* β-Si3N4 (space group P63/m), Pb on Si's site, charge 0: r²SCAN (remark: such values missed their lab check) initial-state N 1s core-level binding energy shift relative to the pristine crystal for an atom 3.2 Å from the defect center 0.23 eV, mean initial-state N 1s binding energy shift of 2 atoms at 3.4 Å from the defect centre, relative to the pristine crystal 0.21 eV